First-principles data

formula & system & theory & remark & solution energy (taking up hexagonal Nd2O3 and giving off monoclinic HfO2) [eV per Nd] \\
\hline
freestanding (001)-oriented HfO$_2$ thin film 6 cation layers thick, cut from the ferroelectric orthorhombic Pca2_1 phase & P along [001], 1×2 supercell, 2 each of OH⁻ on the (+) polar surface and H⁺ on the (−) polar surface, Hf-site doping with 2 Nd plus 1 O vacancy per 52 Å² supercell, Nd in cation layer 1 counted from the (+) surface & r²SCAN+rVV10 & not checked against measurements & -0.680 \\